Calculated properties

* corundum-type rhodium(III) oxide, on the r2SCAN structure: HSE06 with spin-orbit coupling theoretical energy gap 2.53 eV; vs measured: band gap 1.4 eV (I)
* monoclinic gallium telluride: BEEF-vdW theoretical energy gap 1.06 eV; vs measured: band gap 1.8 eV (0 K)